slab model of the orthorhombic Pca21 Hf0.5Zr0.5O2 (100) surface (free-standing, 6 cation layers), polar c axis, alternate Hf and Zr layers, 1 × 2 in-plane cell, bare surfaces, 1 Ba-for-Hf substitution and 1 O vacancy per 51 Å² cell, dopants in the next-to-outermost cation plane at the face that had the lower vacuum level before doping; r2SCAN on r2SCAN+rVV10 geometries (remark: not checked against measurements; includes a lasting rearrangement of the host); solution energy (taking up rock-salt BaO and giving off monoclinic HfO2): 0.871 eV per Ba; change on doping in the vacuum-level step (face with the higher vacuum level before doping minus face with the lower vacuum level before doping): 0.32 eV